DFT results

crystal & symmetry & method & remark & result \\
\hline
Gd3CuSiS7 & P63 & r²SCAN and HSE06 & - & electronic contribution to the dielectric constant 6.50; ionic dielectric constant 8.57; refr. index 2.55; Δn 0.053; normal-incidence reflectivity from ε_∞ 0.191; optical polarizability 38.1 Å³ per formula unit \\
Ba2ZnS3 & Pnma & HSE06 & - & electronic contribution to the dielectric constant 4.82; refr. index 2.20; Δn 0.030; normal-incidence reflectivity from ε_∞ 0.140; optical polarizability 21.2 Å³ per formula unit \\
RbTiBr3 & P-1 & r²SCAN+U+rVV10 and HSE06 & - & electronic contribution to the dielectric constant 3.26; ionic dielectric constant 4.32; refr. index 1.81; Δn 0.140; normal-incidence reflectivity from ε_∞ 0.082; optical polarizability 15.8 Å³ per formula unit \\
BaYAuTe3 & Cmcm & r²SCAN and r²SCAN+rVV10 & has imaginary modes & electronic contribution to the dielectric constant 8.84; refr. index 2.97; Δn 0.210; normal-incidence reflectivity from ε_∞ 0.247; optical polarizability 32.7 Å³ per formula unit; highest polar LO phonon frequency 180 cm⁻¹ \\
InGaTeO6 & P-31c & r²SCAN & - & electronic contribution to the dielectric constant 3.98; ionic dielectric constant 7.36; refr. index 2.00; Δn 0.085; normal-incidence reflectivity from ε_∞ 0.111; optical polarizability 12.2 Å³ per formula unit \\
Be4Te3Se & P-4m2 & r²SCAN & - & electronic contribution to the dielectric constant 6.60; ionic dielectric constant 1.59; refr. index 2.57; Δn 0.001; normal-incidence reflectivity from ε_∞ 0.193; optical polarizability 26.4 Å³ per formula unit \\
orthorhombic Ba2In2O5 & - & r²SCAN & - & electronic contribution to the dielectric constant 4.16; ionic dielectric constant 10.1; refr. index 2.04; Δn 0.082; normal-incidence reflectivity from ε_∞ 0.117; optical polarizability 18.8 Å³ per formula unit \\
Ag2Hf(PO4)2 & P-3 & HSE06 & - & electronic contribution to the dielectric constant 2.96; refr. index 1.72; Δn 0.008; normal-incidence reflectivity from ε_∞ 0.070; optical polarizability 17.3 Å³ per formula unit \\